| Crystal | Space group | Case | Method | Distance from the Mn atom to its nearest neighbour, N (charge +3) [Å] | Distance from the Mn atom to its nearest neighbour, N (charge +2) [Å] | Distance from the Mn atom to its nearest neighbour, N (charge +1) [Å] | Distance from the Mn atom to its nearest neighbour, B (charge -1) [Å] | Distance from the Mn atom to its nearest neighbour, B (charge -3) [Å] |
|---|---|---|---|---|---|---|---|---|
| Al7BN8 | Cm | interstitial Mn, an ordered alloy | DD-RSH-CAM | 1.98 | 1.93 | 1.94 | 1.78 | 1.88 |